{"formula": "PdFe2Ti3 (110) surface", "sg": "P4/mmm", "case": "8.1 Å film", "xc": "r2SCAN+rVV10", "surface energy [J/m²]": 2.6}
{"formula": "VB3 (11-20) surface", "sg": "R-3m", "case": "5.8 Å film", "xc": "PET-MAD-S 1.6 (machine-learned potential)", "surface energy [J/m²]": 3.1}